DFT results

model SiOCH: methylated a-SiO2, 2.8 Si-CH3 nm⁻², 1.4 OH nm⁻², bis(ethylcyclopentadienyl)ruthenium adsorbed on a full inhibitor layer of 1,3-diisopropylimidazol-2-ylidene (bound by IiPr + H* → C9H17N2*; 0.7 per nm²), A = 1.45 nm², P = 10 Pa; transition-state theory on HSE06-D3(BJ)//r2SCAN+rVV10 (remark: not checked against measurements; one patch of a glass that a learned potential made; the slab may have a lower form; with estimated vibrations); lg θ_eq for molecular adsorption at 250 °C, with no reactions considered -6.6